First-principles data

With r²SCAN+rVV10, we obtain for WCl6 adsorbed on bare α-Al2O3(0001) (coverage 0.73 per nm², intact) (remark: at best metastable, as a reacted form is lower in r2SCAN+rVV10) a shortest adsorbate–surface Cl–Al distance of 2.34 Å and a largest change in W-Cl bond length on adsorption of 0.173 Å.